Calculated properties

crystal  symmetry  case  functional  remark  conduction band minimum below the vacuum level [eV]  measured
(100) BiLiSr surface  #62  16.2 Å film  HSEsol  -  3.10  -
(010) HgISbTe surface  #8  6.4 Å film  DFT-PBEsol  -  3.98  -
(11-20) KO2Y surface  #194  5.1 Å film  DFT-HSE06  -  1.00  -
Bi2In3SbTe9  #8  isolated sheet, 2 layers  HSE06+D3  doubtful  5.00  -
H2S2SeTh2  -  isolated sheet  DFT-r2SCAN  -  4.37  -
(010) Bi2FInO4 surface  #12  5.1 Å film  DFT-r2SCAN  -  4.01  -
(100) Cd2HgMg2Te5 surface  #44  9.2 Å film  DFT-HSE06  -  3.54  -
(001) AsCoTe surface  #198  5.9 Å film  DFT-r2SCAN  -  4.58  -
(100) AuS2Tl surface  #127  7.4 Å film  r2SCAN+SOC  -  4.87  -
(010) Br5Li3Tl2 surface  #12  8.3 Å film  DFT-HSE06  -  2.38  -
CdTe  Pbca  (010) surface, 9.2 Å film  DFT-PBEsol  -  3.77  CdTe (zinc blende, F-43m): electron affinity = 4.3 eV
YFeF6  -  Co substituting for Fe in a sheet, 16.7% Co  HSE12  -  6.22  -
(010) Pb4S5Sn surface  #12  4.1 Å film  DFT (LDA)  -  3.54  -
(001) alpha-gadolinium sesquisulfide surface  -  7.5 Å film  HSE12  -  4.93  -
(100) CsNaS2Zn surface  #15  10.0 Å film  DFT (LDA)  -  3.29  -
IrKS2  -  slab model of the (11-20) surface, about 11 Å thick (on the ordered crystal's own axes), with Rb for the outermost K  DFT-PBEsol  -  2.64  -